[binary-encounter-Bethe (BEB) theory on Hartree-Fock orbitals with an ωB97M-V threshold] gaseous ZnCl(acac), name: (acetylacetonato)chlorozinc (remark: not checked against measurements): electron-impact ionisation rate coefficient for Maxwellian electrons at kT = 2 eV = 3.5e-16 m³/s, electron-impact ionisation rate coefficient for Maxwellian electrons at kT = 3 eV = 2.9e-15 m³/s, electron-impact ionisation rate coefficient for Maxwellian electrons at kT = 5 eV = 2e-14 m³/s, electron-impact ionisation rate coefficient for Maxwellian electrons at kT = 10 eV = 1.1e-13 m³/s
[binary-encounter-Bethe (BEB) theory on Hartree-Fock orbitals with an ωB97M-V threshold] gaseous GeH3(OH), name: hydroxygermane (remark: not checked against measurements): electron-impact ionisation rate coefficient for Maxwellian electrons at kT = 2 eV = 9.3e-17 m³/s, electron-impact ionisation rate coefficient for Maxwellian electrons at kT = 3 eV = 9.3e-16 m³/s, electron-impact ionisation rate coefficient for Maxwellian electrons at kT = 5 eV = 7e-15 m³/s, electron-impact ionisation rate coefficient for Maxwellian electrons at kT = 10 eV = 4e-14 m³/s